Relaxed structures from a DFT study of Al on Si's site near the interface of SiO2 on the polar faces of Al0.25Ga0.75N

They can include metastable forms and reference structures, such as a clean host or a free molecule. Learned potentials proposed many of the starting structures, and made any amorphous part.

A periodic cell (Al21Ga59H6N75O73Si32, charge -1), relaxed in HSE06:
266
Lattice="11.4786 0 0 -0.4415 11.4701 0 0.8757 -0.6175 24.9292" pbc="T T T"
N 8.511 7.171 0.482
N 2.314 8.832 0.463
N 4.64 11.059 0.603
N 9.419 4.153 0.694
N 3.306 5.708 0.738
N 0.177 6.439 0.726
N 5.434 7.927 0.704
N 6.251 4.887 0.755
N 1.904 0.414 0.878
N 10.389 1.129 0.939
N 7.24 1.901 0.879
N 1.05 3.389 0.866
N 10.773 9.562 0.856
N 7.803 10.319 0.859
N 4.147 2.688 0.961
Ga 10.31 7.71 1.244
Ga 4.108 9.297 1.234
Ga 3.764 0.843 1.336
Ga 8.043 5.404 1.256
Ga 1.936 7.029 1.288
Ga 7.237 8.506 1.312
Al 1.071 10.064 1.295
Ga 6.81 0.081 1.366
Ga 9.028 2.39 1.418
Ga 2.803 3.967 1.448
Ga 11.169 4.694 1.359
Al 5.032 6.168 1.391
Al 0.611 1.65 1.471
Ga 5.921 3.166 1.512
Al 9.505 10.852 1.452
N 8.051 5.45 3.243
N 10.292 7.722 3.219
N 4.123 9.23 3.227
N 1.121 9.985 3.207
N 6.79 0.09 3.309
N 3.743 0.856 3.3
N 0.646 1.645 3.33
N 11.188 4.692 3.297
N 5.021 6.22 3.286
N 1.99 7.017 3.265
N 7.176 8.483 3.258
N 9.465 10.796 3.319
N 8.992 2.407 3.355
N 5.924 3.207 3.419
N 2.824 4 3.376
Ga 1.967 0.326 3.896
Ga 10.344 1.126 3.939
Ga 9.409 4.213 3.936
Al 6.335 4.978 3.928
Al 3.276 5.755 3.927
Ga 0.185 6.485 3.891
Ga 8.531 7.223 3.9
Al 5.438 7.991 3.876
Al 2.401 8.763 3.898
Ga 10.804 9.502 3.877
Ga 7.678 10.275 3.92
Ga 4.59 11.021 3.935
Ga 7.228 1.876 3.977
Ga 4.138 2.656 3.965
Ga 1.046 3.437 3.964
N 1.954 0.338 5.834
N 6.338 4.978 5.816
N 3.247 5.769 5.823
N 8.543 7.249 5.844
N 5.429 8.034 5.781
N 2.424 8.749 5.814
N 10.801 9.517 5.818
N 10.34 1.12 5.866
N 7.21 1.847 5.904
N 4.128 2.653 5.897
N 1.012 3.447 5.889
N 9.463 4.221 5.876
N 0.214 6.459 5.856
N 7.641 10.316 5.867
N 4.613 11.013 5.891
Ga 9.451 10.786 6.448
Al 6.782 0.093 6.485
Ga 3.71 0.842 6.501
Ga 0.638 1.622 6.491
Ga 9.002 2.402 6.465
Ga 5.912 3.193 6.497
Ga 2.797 3.972 6.469
Al 11.206 4.709 6.467
Ga 8.094 5.466 6.516
Ga 5.026 6.255 6.515
Al 1.951 7.006 6.452
Ga 10.327 7.745 6.465
Ga 7.192 8.513 6.493
Al 4.156 9.259 6.473
Ga 1.083 10.03 6.492
N 11.209 4.69 8.346
N 6.778 0.12 8.367
N 3.679 0.887 8.444
N 0.674 1.578 8.428
N 8.998 2.392 8.377
N 5.879 3.232 8.443
N 2.827 3.942 8.395
N 1.959 7.008 8.35
N 10.301 7.765 8.396
N 7.157 8.489 8.442
N 4.198 9.241 8.377
N 1.094 10.088 8.449
N 9.457 10.778 8.37
N 8.045 5.439 8.457
N 5.075 6.254 8.496
Al 4.123 2.683 8.939
Ga 10.331 1.105 8.98
Ga 7.224 1.913 9.024
Ga 1.052 3.399 9.038
Ga 9.439 4.176 9.014
Ga 0.162 6.488 8.972
Ga 2.425 8.792 9.04
Ga 7.675 10.294 8.988
Ga 4.584 11.05 9.041
Al 1.97 0.358 9.099
Al 6.328 4.959 9.139
Ga 3.28 5.715 9.056
Ga 8.535 7.237 9.076
Ga 10.786 9.537 9.076
Al 5.449 8.018 9.153
N 4.085 2.729 10.764
N 10.317 1.125 10.878
N 9.458 4.115 10.918
N 0.206 6.522 10.892
N 7.699 10.306 10.893
N 1.988 0.369 11.045
N 7.267 1.926 10.969
N 1.008 3.328 10.971
N 3.209 5.754 11.023
N 8.55 7.219 10.994
N 2.449 8.755 10.997
N 10.785 9.565 11.021
N 4.572 11.052 10.995
N 6.315 4.936 11.101
N 5.408 8.074 11.112
Al 1.914 7.02 11.303
Ga 6.811 0.123 11.528
Ga 3.808 0.993 11.508
Al 9.034 2.38 11.537
Ga 11.224 4.697 11.512
Ga 9.435 10.829 11.523
Al 0.569 1.56 11.561
Ga 5.818 3.083 11.559
Ga 2.765 3.91 11.634
Ga 8.171 5.409 11.642
Ga 7.262 8.529 11.624
Ga 10.323 7.752 11.728
Ga 1.079 10.016 11.715
Ga 4.979 6.244 11.797
Al 4.106 9.369 11.786
O 5.043 1.976 12.993
O 11.71 1.082 13.197
O 9.25 2.129 13.233
H 2.821 3.803 13.155
H 10.378 7.777 13.249
O 6.929 -0.176 13.289
O 11.384 5.102 13.264
O 8.687 5.232 13.36
O 7.634 8.86 13.38
O 1.146 9.378 13.431
O 3.716 9.706 13.505
O 4.859 6.137 13.627
O 9.118 11.039 13.622
Si 10.271 1.1 13.92
Si 7.565 10.338 13.987
Si 10.073 5.212 14.173
Si 2.438 9.083 14.345
O 2.845 7.518 14.521
Si 5.141 2.296 14.599
O 6.266 3.506 14.678
Si 3.922 6.364 14.916
O 3.641 2.658 15.103
O 10.119 3.978 15.21
O 2.909 5.134 15.232
O 10.086 6.513 15.17
O 5.612 1.086 15.501
O 10.524 1.423 15.483
O 7.092 10.349 15.517
O 1.074 3.15 15.737
Si 2.609 3.667 15.819
O 7.667 5.666 15.817
O 2.07 9.525 15.89
Si 10.976 2.905 16.016
Si 7.014 4.16 15.966
Al 5.597 11.015 15.973
Si 8.911 6.676 16.241
O 4.826 6.658 16.294
O 8.691 8.28 16.482
O 11.016 9.611 16.614
O 8.009 3.085 16.657
O 5.81 4.359 17.033
Si 1.062 9.352 17.149
Si 9.552 9.4 17.287
O 4.664 10.407 17.258
O 2.911 3.723 17.386
O 10.472 3.019 17.568
Si 5.45 5.832 17.584
O 8.734 10.784 17.555
O 9.357 6.148 17.706
O 1.116 7.888 17.911
Si 8.899 2.98 18.014
O 1.449 10.484 18.268
O 6.797 6.327 18.416
Si 3.081 4.553 18.735
O 4.296 5.627 18.689
Si 8.431 -0.001 18.84
O 8.635 1.59 18.78
O 9.893 8.925 18.803
Si 4.845 10.858 18.789
O 6.87 -0.311 18.905
Si 8.291 5.79 18.867
O 8.411 4.171 19.02
O 1.766 5.462 19.012
O 4.519 0.8 19.102
Si 1.342 7.006 19.274
Si 1.68 -0.425 19.778
O 3.418 3.366 19.772
O 4.4 9.64 19.787
O 2.138 1.113 19.985
Si 3.625 1.787 20.045
O 2.549 7.721 20.076
Si 9.92 9.854 20.135
O 8.801 6.501 20.227
O 11.489 6.873 20.218
O 8.63 10.813 20.179
O 11.174 10.862 20.192
Si 3.229 9.031 20.728
O 2.104 10.186 20.835
Si 10.094 7.122 20.989
O 9.946 8.716 21.267
O 4.393 1.863 21.463
O 5.825 -0.27 22.101
O 3.638 8.62 22.253
O 10.036 6.455 22.498
Si 5.275 1.146 22.583
O 5.359 4.181 23.249
O 6.151 8.63 23.188
O 11.47 4.316 23.294
O 1.552 7.318 23.286
O 6.459 1.935 23.366
O 10.246 1.925 23.386
O 8.789 4.088 23.4
O 2.769 4.702 23.364
O 7.4 6.252 23.413
O 1.572 0.872 23.524
Ga 6.042 10.369 23.547
O 8.227 -0.569 23.592
O 4.691 6.601 23.566
O 8.743 8.329 23.587
Si 2.711 8.371 23.575
O 10.357 10.343 23.635
O 4.149 0.657 23.724
Ga 7.027 3.707 23.736
Ga 1.212 5.573 23.703
Si 8.957 6.742 23.669
O 2.041 9.863 23.695
Si 10.225 3.466 23.809
Ga 11.305 0.586 23.891
Si 4.219 5.069 23.87
Si 6.158 7.23 23.862
Si 8.888 9.852 24.02
Si 2.748 -0.056 24.05
H 8.077 1.252 24.786
H 1.956 2.754 24.772
H 11.595 9.043 24.767
H 5.107 2.103 24.877

A periodic cell (Al21Ga59H6N75O73Si32, charge -1), relaxed in HSE06:
266
Lattice="11.4786 0 0 -0.4415 11.4701 0 0.8757 -0.6175 24.9292" pbc="T T T"
N 8.5 7.175 0.488
N 2.3 8.835 0.464
N 4.629 11.061 0.601
N 9.407 4.155 0.695
N 3.298 5.714 0.733
N 0.165 6.44 0.723
N 5.426 7.932 0.701
N 6.243 4.892 0.754
N 1.889 0.416 0.885
N 10.377 1.133 0.94
N 7.229 1.903 0.879
N 1.039 3.392 0.862
N 10.76 9.563 0.858
N 7.791 10.32 0.859
N 4.14 2.693 0.961
Ga 10.298 7.711 1.24
Ga 4.098 9.299 1.226
Ga 3.753 0.847 1.323
Ga 8.033 5.407 1.255
Ga 1.924 7.031 1.28
Ga 7.227 8.509 1.311
Al 1.057 10.067 1.292
Ga 6.799 0.082 1.359
Ga 9.017 2.391 1.415
Ga 2.794 3.971 1.436
Ga 11.158 4.695 1.351
Al 5.024 6.172 1.384
Al 9.493 10.855 1.446
Al 0.597 1.654 1.467
Ga 5.914 3.17 1.509
N 8.043 5.453 3.243
N 10.282 7.723 3.216
N 4.115 9.23 3.224
N 1.112 9.986 3.206
N 6.783 0.091 3.306
N 3.737 0.858 3.292
N 0.635 1.647 3.327
N 11.177 4.692 3.292
N 5.015 6.221 3.281
N 1.981 7.017 3.262
N 7.169 8.486 3.259
N 9.454 10.797 3.316
N 8.983 2.408 3.355
N 5.919 3.209 3.417
N 2.817 4.001 3.366
Ga 1.96 0.331 3.882
Ga 10.334 1.127 3.934
Ga 9.399 4.213 3.93
Al 6.329 4.98 3.924
Al 3.271 5.753 3.913
Ga 0.172 6.485 3.88
Ga 8.523 7.225 3.899
Al 5.432 7.992 3.868
Al 2.393 8.763 3.888
Ga 10.793 9.503 3.867
Ga 7.669 10.276 3.92
Ga 4.583 11.023 3.924
Ga 7.219 1.875 3.973
Ga 4.132 2.658 3.952
Ga 1.039 3.439 3.952
N 1.951 0.345 5.822
N 6.337 4.98 5.814
N 3.246 5.763 5.81
N 0.198 6.458 5.847
N 8.537 7.252 5.847
N 5.427 8.032 5.775
N 2.417 8.746 5.809
N 10.79 9.517 5.809
N 10.333 1.118 5.863
N 7.204 1.844 5.903
N 4.126 2.654 5.886
N 1.007 3.449 5.878
N 9.453 4.219 5.872
N 7.636 10.314 5.872
N 4.611 11.013 5.882
Al 1.941 6.99 6.421
Ga 9.447 10.785 6.449
Al 6.776 0.092 6.486
Ga 3.711 0.844 6.483
Ga 0.631 1.625 6.477
Ga 8.995 2.4 6.46
Ga 5.91 3.193 6.49
Ga 2.793 3.966 6.455
Al 11.196 4.703 6.453
Ga 8.091 5.469 6.517
Ga 5.024 6.255 6.503
Ga 10.318 7.751 6.463
Ga 7.186 8.512 6.497
Al 4.156 9.261 6.453
Ga 1.07 10.039 6.462
N 11.198 4.677 8.33
N 1.945 6.97 8.314
N 6.772 0.114 8.375
N 3.69 0.89 8.428
N 0.67 1.581 8.413
N 8.994 2.386 8.374
N 5.882 3.235 8.437
N 2.827 3.928 8.382
N 10.298 7.78 8.403
N 4.197 9.241 8.36
N 1.086 10.102 8.418
N 9.461 10.771 8.376
N 8.048 5.448 8.462
N 5.076 6.255 8.49
N 7.149 8.486 8.453
Al 4.131 2.682 8.937
Ga 0.138 6.471 8.941
Ga 2.401 8.768 8.92
Ga 10.329 1.102 8.977
Ga 7.222 1.914 9.025
Ga 1.048 3.398 9.028
Ga 9.432 4.17 9.012
Ga 3.289 5.695 9.027
Ga 7.678 10.291 8.993
Ga 4.575 11.049 9.039
Al 1.979 0.374 9.061
Al 6.332 4.958 9.137
Ga 8.533 7.245 9.096
Ga 10.8 9.548 9.091
Al 5.437 8.018 9.153
N 4.101 2.738 10.763
N 2.387 8.693 10.841
N 10.324 1.119 10.873
N 9.449 4.111 10.916
N 0.179 6.494 10.86
N 7.718 10.3 10.891
N 2.019 0.398 10.999
N 7.269 1.921 10.968
N 1.008 3.324 10.962
N 3.219 5.735 10.998
N 8.558 7.242 11.025
N 4.546 11.032 11.02
N 6.326 4.94 11.093
N 5.36 8.09 11.139
N 10.853 9.589 11.077
Al 1.897 6.968 11.184
Ga 6.818 0.109 11.524
Ga 3.832 1.022 11.539
Al 0.577 1.554 11.541
Al 9.041 2.373 11.539
Ga 11.212 4.679 11.516
Ga 5.831 3.086 11.58
Ga 2.766 3.903 11.631
Ga 8.175 5.413 11.65
Ga 1.207 10.057 11.613
Ga 9.448 10.834 11.569
Ga 10.348 7.75 11.734
Ga 7.244 8.553 11.66
Al 3.954 9.351 11.676
Ga 4.982 6.23 11.798
O 5.053 1.977 13.004
O 2.579 9.749 13.082
O 11.766 1.026 13.173
O 9.339 2.155 13.225
H 2.808 3.807 13.152
O 7.008 -0.096 13.273
O 11.382 5.135 13.254
H 10.572 7.836 13.251
O 8.699 5.249 13.362
O 7.656 8.91 13.391
O 4.934 6.068 13.618
O 9.167 11.053 13.62
Si 10.332 1.104 13.919
Si 7.576 10.387 14.03
Si 10.08 5.228 14.183
Si 5.186 2.261 14.641
O 3.126 7.647 14.562
O 6.328 3.466 14.71
Si 2.989 9.258 14.656
O 4.413 9.915 14.765
Si 4.056 6.364 14.939
O 3.687 2.724 15.085
O 10.15 3.995 15.217
O 2.944 5.212 15.228
O 10.082 6.539 15.168
O 5.618 1.065 15.55
O 10.614 1.445 15.469
O 7.12 10.437 15.539
O 1.124 3.216 15.709
Si 2.662 3.728 15.805
O 1.888 9.54 15.822
Al 5.428 10.851 15.832
O 7.717 5.605 15.858
Si 11.037 2.934 16.012
Si 7.072 4.091 16.013
O 4.958 6.595 16.313
Si 8.925 6.654 16.273
O 8.642 8.244 16.535
O 8.088 3.037 16.699
O 10.925 9.625 16.651
O 5.882 4.292 17.098
Si 0.977 9.376 17.161
Si 9.47 9.383 17.346
O 2.962 3.769 17.373
O 4.782 10.434 17.383
O 10.558 3.025 17.568
Si 5.536 5.778 17.626
O 8.646 10.744 17.649
O 9.427 6.134 17.725
O 1.09 7.919 17.921
Si 8.993 2.954 18.047
O 1.411 10.516 18.251
O 6.873 6.282 18.458
Si 3.113 4.578 18.735
O 4.358 5.62 18.713
O 8.779 1.583 18.85
O 9.867 8.9 18.849
Si 8.431 0.017 18.948
Si 8.374 5.762 18.896
Si 4.894 10.924 18.875
O 1.806 5.505 18.984
O 4.486 0.833 19.149
O 8.51 4.15 19.05
O 6.872 -0.156 19.157
Si 1.368 7.036 19.277
Si 1.671 -0.404 19.773
O 3.386 3.391 19.787
O 4.441 9.69 19.867
O 2.102 1.139 19.999
Si 3.59 1.814 20.073
O 2.582 7.757 20.059
Si 9.929 9.84 20.174
O 11.174 10.858 20.198
O 8.864 6.48 20.258
O 11.542 6.87 20.252
O 8.646 10.795 20.267
Si 3.244 9.066 20.738
O 2.101 10.206 20.825
Si 10.145 7.117 21.02
O 10.002 8.705 21.309
O 4.337 1.894 21.509
O 5.803 -0.246 22.111
O 3.621 8.639 22.271
O 10.067 6.454 22.535
Si 5.246 1.164 22.596
O 5.356 4.201 23.241
O 6.151 8.638 23.183
O 11.475 4.294 23.3
O 1.533 7.322 23.291
O 6.434 1.948 23.384
O 10.219 1.922 23.393
O 8.782 4.097 23.401
O 2.762 4.714 23.36
O 7.399 6.256 23.411
O 1.557 0.881 23.533
Ga 6.029 10.377 23.537
O 8.215 -0.563 23.599
O 4.686 6.613 23.566
O 8.735 8.33 23.588
Si 2.688 8.38 23.578
O 10.346 10.345 23.645
O 4.135 0.654 23.747
Ga 7.019 3.718 23.731
Ga 1.197 5.574 23.696
Si 8.957 6.744 23.674
O 2.006 9.866 23.709
Si 10.214 3.464 23.809
Ga 11.289 0.589 23.887
Si 4.212 5.082 23.862
Si 6.155 7.238 23.855
Si 8.874 9.853 24.02
Si 2.728 -0.053 24.056
H 8.067 1.255 24.785
H 1.942 2.753 24.768
H 11.582 9.046 24.768
H 5.112 2.11 24.878

A periodic cell (Al21Ga59H6N75O73Si32, charge +1), relaxed in HSE06:
266
Lattice="11.4786 0 0 -0.4415 11.4701 0 0.8757 -0.6175 24.9292" pbc="T T T"
N 8.486 7.181 0.486
N 2.289 8.841 0.459
N 4.613 11.07 0.588
N 9.397 4.163 0.688
N 6.23 4.899 0.749
N 3.285 5.72 0.724
N 0.154 6.448 0.714
N 5.413 7.94 0.691
N 10.747 9.568 0.847
N 1.879 0.428 0.876
N 10.365 1.141 0.934
N 7.215 1.912 0.87
N 1.028 3.401 0.857
N 7.775 10.327 0.851
N 4.126 2.7 0.954
Ga 8.021 5.412 1.24
Ga 10.286 7.717 1.222
Ga 4.086 9.308 1.207
Ga 6.784 0.09 1.338
Ga 3.74 0.855 1.309
Ga 11.147 4.703 1.337
Ga 1.913 7.036 1.265
Ga 7.212 8.517 1.296
Al 1.044 10.076 1.272
Ga 9.004 2.399 1.398
Ga 2.782 3.978 1.424
Al 5.011 6.18 1.369
Al 9.479 10.861 1.425
Al 0.585 1.663 1.455
Ga 5.9 3.176 1.495
N 8.033 5.456 3.234
N 10.271 7.726 3.204
N 7.158 8.49 3.248
N 4.103 9.235 3.214
N 1.099 9.991 3.195
N 6.771 0.095 3.294
N 3.724 0.864 3.289
N 0.624 1.653 3.323
N 8.97 2.413 3.345
N 11.167 4.696 3.287
N 5.001 6.225 3.275
N 1.969 7.018 3.256
N 9.442 10.801 3.302
N 5.904 3.211 3.413
N 2.806 4.004 3.365
Al 5.422 7.997 3.842
Ga 10.779 9.506 3.839
Ga 1.947 0.334 3.858
Ga 10.319 1.129 3.907
Ga 7.208 1.878 3.949
Ga 4.119 2.662 3.938
Ga 1.028 3.445 3.936
Ga 9.387 4.216 3.907
Al 6.319 4.984 3.9
Al 3.259 5.757 3.897
Ga 0.16 6.49 3.856
Ga 8.511 7.229 3.874
Al 2.382 8.767 3.863
Ga 7.658 10.28 3.892
Ga 4.573 11.026 3.898
N 1.939 0.344 5.813
N 10.319 1.117 5.848
N 6.329 4.98 5.801
N 3.234 5.76 5.813
N 0.185 6.459 5.838
N 8.526 7.253 5.832
N 5.419 8.035 5.758
N 2.406 8.745 5.795
N 10.775 9.516 5.791
N 7.194 1.846 5.89
N 4.113 2.656 5.896
N 0.998 3.451 5.88
N 9.442 4.219 5.86
N 7.626 10.316 5.856
N 4.6 11.015 5.871
Ga 0.612 1.621 6.437
Ga 8.985 2.401 6.432
Ga 2.781 3.965 6.436
Al 11.18 4.708 6.424
Al 1.923 6.994 6.389
Ga 10.305 7.752 6.434
Al 4.145 9.26 6.418
Ga 1.053 10.032 6.423
Ga 9.435 10.784 6.418
Al 6.769 0.092 6.454
Ga 3.7 0.836 6.451
Ga 5.908 3.194 6.456
Ga 8.085 5.472 6.486
Ga 5.023 6.26 6.46
Ga 7.18 8.515 6.464
N 11.18 4.676 8.318
N 1.929 6.972 8.303
N 4.186 9.233 8.335
N 6.766 0.114 8.355
N 3.675 0.877 8.426
N 0.647 1.577 8.395
N 8.984 2.386 8.359
N 5.877 3.233 8.422
N 2.814 3.927 8.419
N 8.042 5.449 8.443
N 10.287 7.774 8.387
N 7.144 8.487 8.431
N 1.066 10.089 8.39
N 9.451 10.767 8.357
N 5.076 6.259 8.469
Al 4.146 2.66 8.869
Ga 3.291 5.738 8.941
Ga 0.119 6.47 8.919
Ga 2.39 8.775 8.885
Al 1.944 0.353 9.001
Ga 10.305 1.093 8.95
Ga 7.218 1.909 8.994
Ga 0.993 3.385 8.958
Ga 9.411 4.169 8.989
Ga 7.671 10.288 8.96
Ga 4.58 11.028 8.987
Al 6.334 4.96 9.097
Ga 8.523 7.245 9.068
Al 5.438 8.025 9.114
Ga 10.782 9.539 9.059
N 4.113 2.698 10.749
N 0.171 6.479 10.848
N 2.384 8.682 10.813
N 10.314 1.116 10.856
N 7.26 1.919 10.949
N 9.45 4.106 10.902
N 7.706 10.304 10.867
N 1.972 0.364 10.953
N 1.006 3.314 10.981
N 3.227 5.738 11.007
N 8.547 7.242 11.006
N 4.543 11.016 10.999
N 6.329 4.939 11.061
N 5.356 8.093 11.103
N 10.838 9.576 11.059
Ga 2.763 3.922 11.173
Al 1.879 6.97 11.159
Ga 3.76 0.941 11.361
Ga 6.817 0.105 11.498
Al 0.553 1.521 11.523
Al 9.035 2.37 11.522
Ga 11.186 4.692 11.521
Ga 9.436 10.826 11.541
Ga 5.862 3.102 11.555
Ga 8.182 5.419 11.632
Ga 7.24 8.558 11.631
Ga 1.186 10.014 11.587
Ga 10.329 7.748 11.719
Al 3.947 9.329 11.659
Ga 5.034 6.253 11.754
O 5.051 2.178 13.043
O 2.592 9.688 13.075
O 11.775 1.047 13.171
O 9.34 2.17 13.213
H 10.565 7.812 13.235
O 7.001 -0.031 13.263
O 11.398 5.106 13.266
O 8.712 5.266 13.348
O 7.622 8.948 13.36
O 5.041 6.14 13.573
O 9.162 11.069 13.597
Si 10.329 1.114 13.904
Si 7.568 10.421 14.002
Si 10.082 5.24 14.184
Si 5.368 2.25 14.618
O 3.099 7.568 14.586
Si 2.989 9.193 14.656
O 6.388 3.483 14.809
O 4.428 9.829 14.766
O 3.083 5.025 14.887
Si 4.117 6.333 14.87
O 10.143 4.007 15.225
O 10.099 6.546 15.17
O 3.684 2.564 15.301
O 5.55 1.002 15.525
O 10.611 1.451 15.459
O 7.128 10.46 15.517
O 1.119 3.211 15.69
Si 2.594 3.813 15.8
O 1.901 9.518 15.816
Al 5.435 10.77 15.837
H 3.634 1.792 15.892
O 7.749 5.619 15.894
Si 11.005 2.932 16.017
Si 7.136 4.117 16.118
O 4.923 6.493 16.296
Si 8.961 6.684 16.296
O 8.662 8.269 16.534
O 10.939 9.643 16.647
O 8.134 3.029 16.754
O 5.922 4.283 17.179
Si 0.985 9.378 17.166
O 2.952 4.032 17.306
Si 9.487 9.412 17.354
O 4.775 10.427 17.384
O 10.595 3.032 17.583
O 8.661 10.776 17.646
Si 5.557 5.784 17.663
O 9.462 6.163 17.742
O 1.091 7.922 17.925
Si 9.039 2.967 18.11
O 1.428 10.53 18.238
O 6.903 6.314 18.448
Si 3.128 4.666 18.776
O 4.39 5.68 18.765
O 8.827 1.599 18.903
Si 8.405 5.8 18.916
O 9.88 8.922 18.853
Si 4.907 10.934 18.877
Si 8.45 0.034 18.96
O 6.882 -0.117 19.116
O 4.485 0.846 19.102
O 8.549 4.186 19.072
O 1.814 5.546 19.057
Si 1.363 7.083 19.312
O 3.409 3.383 19.682
Si 1.677 -0.38 19.764
O 4.464 9.712 19.874
O 2.102 1.169 19.954
Si 3.598 1.819 20.048
O 2.583 7.814 20.062
Si 9.938 9.858 20.185
O 11.18 10.879 20.183
O 8.867 6.525 20.274
O 11.538 6.907 20.271
O 8.642 10.796 20.274
Si 3.259 9.109 20.753
O 2.126 10.262 20.822
Si 10.148 7.148 21.051
O 10.014 8.736 21.326
O 4.339 1.917 21.476
O 5.79 -0.226 22.092
O 3.623 8.672 22.28
O 10.068 6.468 22.549
Si 5.235 1.183 22.584
O 5.348 4.217 23.224
O 6.141 8.648 23.171
O 11.468 4.296 23.29
O 2.753 4.716 23.346
O 1.536 7.325 23.273
O 10.197 1.93 23.388
O 6.419 1.963 23.375
O 8.775 4.119 23.399
O 7.384 6.262 23.403
O 1.54 0.889 23.522
Ga 6.014 10.388 23.515
O 8.199 -0.555 23.591
O 4.668 6.626 23.558
O 8.719 8.334 23.583
Si 2.681 8.388 23.577
O 10.331 10.353 23.647
O 4.115 0.671 23.722
Ga 7.01 3.734 23.72
Ga 1.19 5.578 23.683
Si 8.94 6.747 23.676
O 1.99 9.872 23.71
Si 10.204 3.473 23.799
Si 4.201 5.09 23.849
Si 6.141 7.247 23.843
Ga 11.272 0.599 23.877
Si 2.712 -0.042 24.044
Si 8.857 9.859 24.011
H 8.054 1.266 24.775
H 1.932 2.762 24.762
H 11.569 9.051 24.757
H 5.099 2.118 24.87
